DFT results

O vacancy near the amorphous ZrO2/amorphous Al2O3 interface, 5.7 Å into the amorphous ZrO2 from interface 1, at a site bonded to 3 Zr by TASK (remark: one site in one model; the glass itself may hold the carrier; the same calculation in HSE06 missed its lab check) => thermodynamic charge-state transition energy (+1/0) measured from the valence band top of amorphous ZrO2 4.07 eV